With DFT-r2SCAN, we obtain for RbLi2AsS4 (I-42m) a density ρ of 2.66 g cm⁻³, a formation energy with respect to competing phases of 3 meV/atom and a cohesive energy of 3.31 eV/atom.

Calculations on tetragonal Sr<sub>2</sub>MnZn<sub>2</sub>Sb<sub>2</sub>O<sub>2</sub> (No. 139) with DFT-r2SCAN yield a volume of 19.8 Å³ per atom.

With r²SCAN+U, we obtain for La3YFe4O12 (Pm) a volume of 12.0 Å³ per atom.

With DFT-r2SCAN, we obtain for ThNb4C5 (C2/m) a ΔE<sub>f</sub> of -0.52 eV/atom.

With r²SCAN+U, we obtain for monoclinic Sr<sub>2</sub>VMoO<sub>6</sub> (No. 14) a density ρ of 5.71 g cm⁻³ and a formation energy with respect to competing phases of 8 meV/atom.

With DFT-HSE06, we obtain for cubic CaCl<sub>2</sub> (No. 225) a ΔE<sub>f</sub> of -2.52 eV/atom. Experimentally, CaCl2 (Pnnm) has a formation enthalpy of -795.4 kJ/mol, or -2.748 eV/atom (298 K).

With DFT-r2SCAN, we obtain for hexagonal BaAlSn (No. 194) a volume of 32.6 Å³ per atom.

With DFT-r2SCAN, we obtain for low-temperature LaIr<sub>2</sub>Si<sub>2</sub> a density ρ of 10.90 g cm⁻³, a formation energy with respect to competing phases of -87 meV/atom, a cohesive energy of 6.63 eV/atom and a total density of states (TDOS) at E<sub>F</sub> of 0.31 per eV per atom.